formula	symmetry	functional	Ta 5d contribution to N(E_F) in states per eV per Ta atom	Rh 4d contribution to N(E_F) in states per eV per Rh atom	N 2p contribution to N(E_F) in states per eV per N atom
Rh2Ta4N	Fd-3m	r²SCAN	0.71	0.58	0.054